crystal; functional; remark; 300 K min. thermal conductivity (Cahill-Pohl) [W/m-K]; high-temperature minimum thermal conductivity (Cahill model) [W/m-K]; longitudinal sound velocity [km/s]; shear-wave velocity V_S [km/s]
amorphous AsSbTeSe (atomic ratio As:Sb:Te:Se = 28:8:40:24); r2SCAN+rVV10; "a learned potential made the glass; its conductivities tend to be high"; 0.25; 0.25; 2.21; 1.17